Simulation summary

* wurtzite gallium nitride, vacancy-Si pair (V_{N}–Si_{Ga}), overall spin moment 0 μB when the defect charge is +2, 1 μB when it is +1: r2SCAN (remark: the pair isn't bound at some charges; such barriers missed their lab check, and real ones can be far lower) nonradiative electron capture barrier in the Marcus approximation, charge state +2 before capture 0.00 eV, classical activation energy for hole capture at charge +1, from the CC diagram 0.54 eV, Marcus barrier for hole capture in charge state +1 0.47 eV
* c-silicon, F-Au pair (Fᵢ–Au_{Si}), overall spin moment 0 μB when the defect charge is +2, 1 μB when it is +1: DD-r2SCAN (remark: it has rearranged away from the named sites; such barriers missed their lab check, and real ones can be far lower) nonradiative electron capture barrier in the Marcus approximation, charge state +2 before capture 2.35 eV, classical activation energy for hole capture at charge +1, from the CC diagram 0.00 eV, Marcus barrier for hole capture in charge state +1 0.00 eV
* β-silicon nitride, S at the N position (S_{N}), N site in a shell of 3 Si, mean radius 1.73 Å, charge states +1 and 0 with net moments of 0 μB and 1 μB respectively: DD-r2SCAN (remark: one charge is never the lowest (negative U); one vibration describes it poorly; the carrier changes its orbital on the way; such barriers missed their lab check, and real ones can be far lower) nonradiative electron capture barrier in the Marcus approximation, charge state +1 before capture 0.00 eV, classical activation energy for hole capture at charge 0, from the CC diagram 1.10 eV, Marcus barrier for hole capture in charge state 0 0.57 eV
* monoclinic HfO2 (P21/c), P on O's site, on the O site with 3 Hf neighbours at a mean 2.08 Å, net spin 1 μB at charge 0 and 0 μB at charge -1: DD-r2SCAN (remark: one charge is never the lowest (negative U); the host also self-traps holes; such barriers missed their lab check, and real ones can be far lower) Marcus barrier for hole capture in charge state -1 1.98 eV
* zinc blende gallium phosphide (F4̄3m), Ru at the Ga position (Ru_{Ga}), overall spin moment 0 μB when the defect charge is +1, 1 μB when it is 0: HISS (remark: such barriers missed their lab check, and real ones can be far lower) nonradiative electron capture barrier in the Marcus approximation, charge state +1 before capture 2.18 eV, classical activation energy for hole capture at charge 0, from the CC diagram 0.62 eV, Marcus barrier for hole capture in charge state 0 0.45 eV
* 4H-silicon carbide (P6₃mc), Co at the Si position (Co_{Si}), Si_h site, net magnetic moment 1 μB at q = 0 and 2 μB at q = -1, not the lowest-energy form but a metastable one at q = -1: DD-r2SCAN (remark: such barriers missed their lab check, and real ones can be far lower) nonradiative electron capture barrier in the Marcus approximation, charge state 0 before capture 2.24 eV, Marcus barrier for hole capture in charge state -1 0.85 eV
* zinc blende Si₀.₅Ge₀.₅, B at an interstitial site (Bᵢ), alloy with ordered site occupancy, spin-only moment 1 μ_B at charge state 0, 0 μ_B at charge state -1, higher-energy metastable configuration at charge state 0: DD-r2SCAN (remark: one charge is never the lowest (negative U); the carrier changes its orbital on the way; such barriers missed their lab check, and real ones can be far lower) nonradiative electron capture barrier in the Marcus approximation, charge state 0 before capture 0.09 eV, Marcus barrier for hole capture in charge state -1 0.03 eV
* alpha-alumina, P at the O position (P_{O}), overall spin moment 0 μB when the defect charge is +7, 1 μB when it is +6: r2SCAN (remark: it has rearranged away from the named sites; one charge is never the lowest (negative U); the same atoms are lower as another defect; an unsure charge correction; such barriers missed their lab check, and real ones can be far lower) nonradiative electron capture barrier in the Marcus approximation, charge state +7 before capture 1.25 eV, classical activation energy for hole capture at charge +6, from the CC diagram 0.06 eV, Marcus barrier for hole capture in charge state +6 0.09 eV
* alpha-quartz SiO2 (P3221), vanadium (V, which isn't a vacancy) on Si's site, net spin 0 μB at charge +1 and 1 μB at charge 0: r2SCAN (remark: such barriers missed their lab check, and real ones can be far lower) nonradiative electron capture barrier in the Marcus approximation, charge state +1 before capture 1.92 eV, classical activation energy for hole capture at charge 0, from the CC diagram 0.48 eV, Marcus barrier for hole capture in charge state 0 0.40 eV
* InGaZnO4 (P2/m), W on In's site next to interstitial H, with its cations ordered, on the In site with 6 O neighbours at a mean 2.19 Å, net spin 1 μB at charge +3 and 2 μB at charge +2: HISS (remark: the pair isn't bound at some charges; such barriers missed their lab check, and real ones can be far lower) nonradiative electron capture barrier in the Marcus approximation, charge state +3 before capture 0.01 eV, Marcus barrier for hole capture in charge state +2 0.82 eV
* wurtzite AlN (P63mc), N on Al's site, net spin 1 μB at charge +1 and 0 μB at charge 0: HSE06 (remark: other motions may carry the capture; the carrier changes its orbital on the way; such barriers missed their lab check, and real ones can be far lower) nonradiative electron capture barrier in the Marcus approximation, charge state +1 before capture 0.94 eV
* beta-Ga2O3 (C2/m), Ni on Ga's site, on the Ga site with 6 O neighbours at a mean 2.00 Å, net spin 1 μB at charge 0 and 2 μB at charge -1: HSE06 (remark: a lower electronic state was found; the host also self-traps holes; such barriers missed their lab check, and real ones can be far lower) Marcus barrier for hole capture in charge state -1 0.08 eV